Simulation summary

According to LDA, RhBr3 (#12) has a theoretical band-gap energy of 1.00 eV.